At the WC level, rock-salt ScN [Fm-3m] (+1.5% uniaxial strain along [001], other dimensions held) shows a DOS within ~0.2 eV of E_F of 0.025 states/eV per atom, an E(ε) − E(0) of 3.078 meV per atom and a uniaxial stress (+ tensile, − compressive) of 5.811 GPa.

According to GFN1-xTB (tight binding), SnSi3Ge4 [R3m] ((0001) biaxial strain, ε_∥ = -2.25%, ε_⊥ = 0) has a DOS within ~0.2 eV of E_F of 0.082 states/eV per atom, an E(ε) − E(0) of 13.75 meV per atom and a mean in-plane stress (negative in compression) of -4.189 GPa.